Calculated properties

When the recoil ejection of O from the surface of bare bixbyite Y2O3(111) (12.43 eV recoil of the topmost O atom (3 O-Y bonds to the surface) at 25° to the outward normal, random open azimuth, 1.94 nm² supercell, 0 K, one trajectory) is calculated with r²SCAN molecular dynamics, the restoring force on the oxygen atom at t = 52.48 fs is 0.60 eV/Å and the restoring force on the oxygen atom at t = 64.73 fs is 0.42 eV/Å.
We ran r²SCAN molecular dynamics on the recoil ejection of O from the surface of ZrO₂(1̄11) (monoclinic, clean surface) (13.18 eV recoil of the topmost O atom (2 O-Zr bonds to the surface) at 25° to the outward normal, random open azimuth, 1.33 nm² supercell, 0 K, one trajectory) and found that its restoring force on the oxygen atom at t = 58.09 fs is 0.48 eV/Å.